First-principles data

GW (G0W0 from PBE) run on CaO₆Pb₂Ti in P4mm, no. 99, biaxial ε∥ = +0.75%, (001) plane finished: theoretical minimum direct band gap = 2.427 eV
DFT (r2SCAN) run on Cd₂Hg₄S₃Se₃ in P3m1, no. 156, biaxial ε∥ = +1.2%, (0001) plane finished: out-of-plane strain normal to (0001) = -1.082 %
DFT (r2SCAN) run on Sc5HfN6 in C2/m, -1.5% uniaxial strain along [100] finished: volume = 11.3 A^3/atom
GW (G0W0 from r²SCAN) run on C₁₅H₁₀O₂ in P1̄, no. 2, at a pressure of 2 GPa finished: theoretical energy gap = 3.22 eV
N12 run on NpO₅S, freestanding sheet, biaxial in-plane strain ε = +3.6% finished: largest atomic spin magnetic moment = 1.118 μB
PBEsol+DMFT run on Nb₃S₆W in R3, no. 146 finished: maximum long-time d-shell magnetic moment in the paramagnetic phase = 0.211 μB, largest unscreened (instantaneous) d-shell local moment = 1.715 μB, quasiparticle mass enhancement factor m*/mb = 1.112
rev-vdW-DF2 run on HfTe₅ (hafnium pentatelluride) in Cmcm, no. 63, -3% strain applied along the [100] axis finished: E_strained − E_unstrained = 6.224 meV per atom, axial stress under uniaxial loading (tensile positive) = -2.283 GPa
optB88-vdW run on TaW3Se8 in Pmm2, +0.8% biaxial strain in the (010) plane finished: density of states within about 0.4 eV of the Fermi energy = 0.286 states/eV per atom
DFT (r2SCAN) run on Ta₆W in C2/m, no. 12, biaxial ε∥ = +4.5%, (010) plane finished: density of states within about 0.2 eV of the Fermi energy = 1.067 states/eV per atom, E_strained − E_unstrained = 51.94 meV per atom, average of the two in-plane principal stresses (tension taken as positive) = 10.19 GPa
DFT (PBEsol) run on Au₂InLaZn₂ in C2/m, no. 12 (remark: doubtful: it relaxed to a cell whose proportions differ from the given one's by over 8%) finished: volume = 20.3 A^3/atom
DFT (PBEsol) run on CoFe₇ in R3̄m, no. 166 finished: lattice parameter a = 3.953 Å, unit cell dimension c = 19.38 Å, calculated density = 8.547 g cm⁻³, average distance from each atom to its closest neighbor = 2.420 Å
hybrid DFT (HSE06) run on CsNbO3 in P4mm finished: enthalpy of formation = -2.58 eV atom⁻¹
hybrid DFT (HSE06) run on CoN₂Sn₂ in I4/mmm, no. 139 (remark: doubtful) finished: largest atomic spin magnetic moment = 2.039 μB
rev-vdW-DF2 run on Co₄IrTi in F4̄3m, no. 216 finished: magnetic moment per atom = 0.97 Bohr magnetons per atom
DFT (PBEsol) run on CCoGeSc₂ in C2/m, no. 12 finished: volume = 13.7 A^3/atom
DFT (LDA) run on Ba2AuCuAs2 in P-6m2, at 8 GPa finished: theoretical energy gap = 0.00 eV